With DFT (r2SCAN), we obtain for ordered La3Zn1.5Cd0.5 (Amm2) a volume of 29.5 Å³ per atom.

With LDA (VWN), we obtain for ordered Sc0.5Ga0.5N (P3m1) a calculated smallest direct gap of 2.216 eV.

With DFT (r2SCAN), we obtain for SnNb2O6 (C2/c) (-4.5% biaxial strain in the (001) plane, other dimensions held) a mean distance to the nearest neighbour of 1.892 Å, a shortest distance from Sn to its first shell of neighbours of 2.133 Å and a longest distance from Sn to its first shell of neighbours of 2.322 Å.

Calculations on Sc5Al2N7 (R-3m) ((0001) plane strained biaxially by +1%) with DFT (r2SCAN) (remark: without LO-TO splitting) yield a top optical phonon of 724 cm⁻¹.

Calculations on ordered Cs0.5Rb0.5AgTe (P-3m1) with DFT-PBEsol (remark: without LO-TO splitting) yield a top optical phonon of 141 cm⁻¹.

With hybrid DFT (HSE06), we obtain for ordered PtSi0.25Ge0.75 (Pmm2) a calculated band gap of 0.00 eV.

With hybrid DFT (HSE06), we obtain for AgAuCuPSe4 (I-4) a mean electron mass of 0.10 electron masses.

With HISS, we obtain for MgY2ScAs (P4/mmm) (remark: without LO-TO splitting) a top optical phonon of 383 cm⁻¹.

Calculations on Co6In2CN (Fm-3m) with GAM yield a Poisson's ratio (Hill average) of 0.228, a longitudinal speed of sound in a polycrystal of 5.858 km/s, a transverse speed of sound in a polycrystal of 3.477 km/s and an elastic Debye temperature of 507.6 K.

With DFT-PBEsol, we obtain for In2TiF6 (C2/m) a longest distance from Ti to its first shell of neighbours of 1.905 Å.

Calculations on SnGe2SiSe8 (P-4) with DFT-PBEsol yield a mean electron mass of 0.78 electron masses.

With DFT (r2SCAN), we obtain for B5AlAs2Sb4 (P3m1) a density of 5.470 g/cm³, a mean distance to the nearest neighbour of 2.215 Å, a lattice constant a of 3.680 Å, a lattice constant c of 18.58 Å and a mean distance from the B site to its 4 nearest neighbours of 2.231 Å.

Calculations on ordered Mo0.5W1.5Ta (P-3m1) with rev-vdW-DF2 yield a density of states within about 0.2 eV of the Fermi level of 0.448 states/eV per atom.

With WC, we obtain for YLiAu4 (R3m) a density of states within about 0.2 eV of the Fermi level of 0.515 states/eV per atom.

Calculations on LiHClBr (Cm) with RS-DDH yield a calculated band gap of 8.01 eV.

Calculations on BaMgZrSe4 (P4/nbm) with r²SCAN+SOC yield a volume of 32.6 Å³ per atom.

Calculations on YLuO3 (Pnma) with rev-vdW-DF2 yield a calculated smallest direct gap of 4.260 eV.

With DFT (r2SCAN), we obtain for MnFeB2 (Amm2) (remark: without LO-TO splitting) a top optical phonon of 792 cm⁻¹.

Calculations on YNbSi (P4/nmm) with rev-vdW-DF2 yield a volume of 20.6 Å³ per atom.

Calculations on AuCu2PSe4 (I-42m) (cell parameters taken from AgCu2PSe4) with r²SCANh yield a calculated smallest direct gap of 0.699 eV.

Calculations on SrPbBr2Cl2 (P-4m2) with MS1 (remark: doubtful: the cell and its end members may not have kept one structure) yield an energy of mixing from SrPbCl4 and SrPbBr4 in the P4/mmm structure of 5.590 meV/atom.

Calculations on Sc2In2S (R-3m) with DFT-PBEsol yield a volume of 21.8 Å³ per atom.

Calculations on AlGaB2Sb3As (Pm) with DFT (LDA) (remark: doubtful: it includes the strain energy of another functional's geometry) yield an energy of formation of 0.21 eV per atom.

Calculations on NaClF6 (R-3) with hybrid DFT (HSE06) (remark: without LO-TO splitting) yield a top optical phonon of 586 cm⁻¹.